First-principles data

When Ta2Pt in #140 is calculated with r2SCAN meta-GGA, the crystal density is 17.56 g cm⁻³, the mean nearest-neighbour (NN) spacing is 2.688 angstrom, the a-axis lattice constant is 6.390 angstrom, the cell length c is 5.161 angstrom and the ⟨d⟩ from the Pt site to its 10 NNs is 2.709 angstrom.

We ran HISS on CdZn3Pb2O8 in #166 and found that its computed E_gap is 1.52 eV.

We ran rev-vdW-DF2+U on ZrTiGe2O8 in #71 (at a pressure of 2.5 GPa) and found that its atomic volume is 10.8 Å³/atom.

When CaSb2O6 in #12 is calculated with HSE06 hybrid DFT, the computed E_gap is 3.80 eV. In experiments on CaSb2O6 (layered structure, P-31m), the band gap is 3.6 eV.

When Bi2SiO5 in #36 (under uniaxial strain of -1% in the [100] direction) is calculated with DFT (PBEsol), the E_strain is 0.421 meV per atom and the uniaxial tensile stress (negative in compression) is -0.972 GPa.

When Zr3Ti3Ge2As in P-62m (+2% biaxial strain in the (0001) plane) is calculated with DFT-LDA, the DOS near E_F (about ±0.2 eV) is 0.404 states/eV per atom.

We ran r2SCAN meta-GGA on Hf5Co in #123 and found that its enthalpy of formation is -0.04 eV/atom.

We ran r2SCAN meta-GGA on LaIr2Zn2 in #139 and found that its atomic volume is 18.5 Å³/atom.

We ran GAM on TiNbZn6 in P4/mmm and found that its atomic volume is 15.5 Å³/atom.

We ran DFT (PBEsol) on Zn3Ag5Al4 in #8 and found that its compression modulus is 106 GPa.

When CuPbAsO4 in P-1 (-1.5% biaxial strain in the (001) plane) is calculated with DD-r²SCANH, the computed E_gap is 4.14 eV.

We ran MS2 on Zr3PdCu2Al3 in #189 and found that its atomic volume is 16.8 Å³/atom.